## Nb6Zn7 (R-3m, #166)
r2SCAN results
intermediate principal plasma energy normalized to the largest: 0.79
solar absorptance of a flat surface: 40 %
light transmittance τ_v of a layer of thickness 200 nm under daylight illumination: 0.00 %
localized surface plasmon resonance quality factor −ε_1/ε_2 at 555 nm: 0.13
555 nm reflectivity: 58 %
polarised reflectance contrast ΔR at 555 nm: 8 points

## MgMo2O4 (Fd-3m, #227)
Meep, on r²SCAN+U with the gap of HSE06 results
wire-grid extinction ratio (ER) at λ = 365 nm: 3.3 dB
365 nm transmittance as a wire-grid polarizer: 90 %